formula & system & theory & remark & result \\
\hline
amorphous InGaZnO_x (In/Ga/Zn molar ratio 2/1/1) & O atom (bonded to 2 In and 2 Zn at 1.92 to 2.17 Å), defect-free, quenched sample 1 & r²SCAN with semicore states & such values missed their lab check; a learned potential made the glass; the sign means little, as η is near 1 & quadrupole coupling C_Q of ¹⁷O 1.47 MHz \\
amorphous InGaZnO_x (In/Ga/Zn molar ratio 4/1/1) & O atom (bonded to 2 In, 1 Ga and 1 Zn at 1.89 to 2.28 Å), defect-free, quenched sample 4 & r²SCAN & such values missed their lab check; a learned potential made the glass & quadrupole coupling C_Q of ¹⁷O 3.43 MHz; field-gradient asymmetry η 0.10 \\
amorphous indium-gallium oxide (3:1 In:Ga) & O atom (bonded to 2 In and 1 Ga; 3.39 Å from the defect) at an O vacancy holding one H (charge -1; as H on metal; the missing O was bonded to 3 In and 1 Ga; nearest metals In at 2.1 Å, Ga at 2.2 Å, In at 2.5 Å, In at 2.7 Å and In at 3.7 Å) & r²SCAN & such values missed their lab check; a learned potential made the glass; it may ionize in a larger cell; metals trap two of the electrons, and in HSE06 such forms are almost never as stable as charge +1 & quadrupole coupling C_Q of ¹⁷O 5.80 MHz; field-gradient asymmetry η 0.17 \\
InGaZnO4 in the amorphous state & O atom (bonded to 1 In, 1 Ga and 1 Zn; 2.87 Å from the defect) at an O vacancy (charge +2; the missing O was bonded to 3 In and 1 Ga; nearest metals In at 2.2 Å, Ga at 2.4 Å, In at 2.4 Å, In at 2.6 Å and Ga at 3.4 Å) & LAK on r²SCAN geometries & such values missed their lab check; a learned potential made the glass & quadrupole coupling C_Q of ¹⁷O 5.12 MHz \\